Calculated properties

[HSE06 hybrid DFT] Hf2 S2 Se1 Te1 (Imm2) (remark: doubtful): calculated bandgap = 0.23 eV
[EV93] As3 Ga2 In3 N2 (Cm): calculated bandgap = 0.00 eV
[HSE12s] rutile-type PdF2 (P42/mnm), started as Pnnm (remark: doubtful): calculated bandgap = 0.78 eV
[DD-RSH-CAM] C2 Cl4 N3 P1 (Cmcm), at 0.5 GPa: calculated bandgap = 7.14 eV
[rev-vdW-DF2] Mo4SeTe7 (Pm): calculated bandgap = 0.65 eV
[r²SCAN+rVV10] La3 Mg1 Ru1 (Pm3̄m): calculated bandgap = 0.00 eV
[WC] As1 Bi1 K4 Na2 (P6̄m2) (remark: doubtful: so small a gap may close between the k-points): calculated bandgap = 0.04 eV
[revM11] Hg3 Mg1 S2 Se2 (Cmm2): calculated bandgap = 5.35 eV
[HSE06 hybrid DFT] Lu1 O1 P1 V1 (Pmma), +1% biaxial strain in the (100) plane: calculated bandgap = 1.20 eV
[PBEsol+D3] ordered Al₀.₈Ga₀.₂As (I4̄): calculated bandgap = 1.43 eV
[HSEsol] Zn4STe3 (R3m): calculated bandgap = 1.30 eV
[GW (G₀W₀@HSE06)] Ge2 Sb4 Se1 Te7 (Pm), +3.38% shear strain between [010] and [001] (remark: doubtful): calculated bandgap = 0.46 eV
[HSE06 hybrid DFT] Au1 Bi1 (P6₃/mmc): calculated bandgap = 0.00 eV
[HSE06 hybrid DFT] Cs3 Ga4 H4 Rb1 (Pm): calculated bandgap = 0.00 eV
[HSE06 hybrid DFT] Ba2 Ge1 Sn1 Zn2 (P6̄m2), +3% uniaxial strain along [0001], other dimensions held: calculated bandgap = 0.00 eV
[SOGGA11] V3GeN2 (P63/mmc), on the lattice of Ti3GeN2: calculated bandgap = 0.00 eV
[r2SCAN meta-GGA] Mg1 Pb4 S1 Se4 (I4/m), -0.5% biaxial strain in the (001) plane: calculated bandgap = 1.15 eV
[r²SCAN+rVV10] Bi6 Se1 Sn3 Te11 (Cm): calculated bandgap = 0.70 eV
[r2SCAN meta-GGA] Ba2 Os1 P2 (I4/mmm), at 4 GPa: calculated bandgap = 0.00 eV
[MS-B86bl] Cr3 Ge1 (Pm3̄n), -4.5% biaxial strain in the (111) plane: calculated bandgap = 0.00 eV; vs experimental value: unstrained Cr3 Ge1 (A15, Pm-3n): band gap 0 eV (a metal, no gap)
[GGA-PBEsol] PbGeSi (P-3m1), +2.4% biaxial strain in the (0001) plane: calculated bandgap = 0.00 eV
[rVV10] C₁₆H₁₀HgN₄S₄ (C2), -0.8% biaxial strain in the (001) plane: calculated bandgap = 2.08 eV
[r2SCAN meta-GGA] Pd3Ni13 (P-6m2): calculated bandgap = 0.00 eV
[DFT-LDA] Hg1 Pb2 S5 Sn2 (Cm): calculated bandgap = 0.19 eV